rev-vdW-DF2 predicts that the reaction AlH3(N(CH3)3)* → AlH2(N(CH3)3)* + H* on Al-terminated Al3Ti(110) precovered with 7.1 CH3 per nm² (supercell area of 1.4 nm²) (remark: the layer has a lower arrangement that the search missed; the layer rearranges into a higher form than its reference, and a lower one may exist; the search may have missed a lower arrangement of the layer; the layer is metastable) has an Al–H distance in the transition state, breaking bond of 2.12 Å, a transition-state imaginary-mode wavenumber with immobile slab atoms, sign dropped of 352 cm⁻¹ and a zero-point vibrational energy correction to the forward reaction barrier of -0.02 eV.
rev-vdW-DF2 gives cleavage of hydrogen from surface-bound AlHI$_{2}$, with AlI$_{2}$ and H both staying adsorbed, on Ni$_{2}$Al$_{3}$(10$\bar{1}$1) terminated by aluminum an Al–H distance in the transition state, breaking bond of 3.11 Å, a transition-state imaginary-mode wavenumber with immobile slab atoms, sign dropped of 37 cm⁻¹, a net adsorbate charge at the transition state from Bader analysis of -1.39 e and a zero-point vibrational energy correction to the forward reaction barrier of -0.02 eV.